DFT results

Si in Fd-3m, interstitial B at the perfect screw dislocation, Burgers vector 1/2⟨110⟩, line along ⟨110⟩, core structure: glide set, reconstructed with a double period, one defect per 15.4 Å of line | r2SCAN meta-GGA (remark: this method missed its lab check) | binding energy to the dislocation (positive = attractive) at a Fermi level 0.21 eV above the VBM: 1.95 eV | binding energy to the dislocation (positive = attractive) at a Fermi level 0.57 eV above the VBM: 2.67 eV
cubic GaAs in F-43m, C_As at the As core of the Lomer edge dislocation, Burgers vector 1/2⟨110⟩, line along ⟨110⟩, glide plane (001), core structure: 5/7 ring, one defect per 16.0 Å of line | r2SCAN meta-GGA (remark: this method missed its lab check in Si; the clean dislocation would itself be charged; includes the potential of a charged line, which depends on the cell; the crystal between the cell's cores is strongly sheared) | dislocation binding energy of the defect with charge -1, positive if attractive: 1.44 eV
cubic Mo in Im-3m, In solute substituting for Mo at the 71° mixed dislocation with Burgers vector 1/2⟨111⟩, Burgers vector 1/2⟨111⟩, line along ⟨111⟩, glide plane (110), one defect per 8.1 Å of line | RPBE on PBEsol geometries (remark: the same calculation in r2SCAN missed its lab check in other metals) | segregation energy to the dislocation, sign chosen so that positive means attraction: 0.90 eV
SiC in P63mc, Sn on Si's site at the C core of the basal 30° Shockley partial, 4H polytype, Burgers vector 1/3⟨1-100⟩, line along ⟨11-20⟩, glide plane (0001), core structure: glide set, with its core atoms paired along the line, one defect per 12.3 Å of line | dielectric-dependent r²SCAN hybrid on r²SCAN geometries (remark: the same calculation in r2SCAN missed its lab check in Si) | dislocation binding energy of the defect with charge 0, positive if attractive: 0.79 eV
cubic Cu in Fm-3m, V_Cu at a 60° dislocation with Burgers vector 1/2⟨110⟩, Burgers vector 1/2⟨110⟩, line along ⟨110⟩, glide plane (111), one defect per 7.6 Å of line | r²SCAN on PBEsol geometries (remark: this method missed its lab check) | segregation energy to the dislocation, sign chosen so that positive means attraction: 0.33 eV
hexagonal GaN in P63mc, Ni replacing Ga at a mixed edge–screw threading dislocation with an a+c Burgers vector, Burgers vector 1/3⟨11-23⟩, line along [0001], glide plane (1-100), lowest core structure found, one defect per 10.4 Å of line | dielectric-dependent r²SCAN hybrid on r²SCAN geometries (remark: the same calculation in r2SCAN missed its lab check in Si; may not be converged with the cell's size) | dislocation binding energy of the defect with charge 0, positive if attractive: 1.32 eV
cubic W in Im-3m, sulfur interstitial at an edge dislocation with Burgers vector b = 1/2⟨111⟩, Burgers vector 1/2⟨111⟩, line along ⟨112⟩, glide plane (110), one defect per 7.7 Å of line | DFT (PBEsol) (remark: the same calculation in r2SCAN missed its lab check) | segregation energy to the dislocation, sign chosen so that positive means attraction: 6.16 eV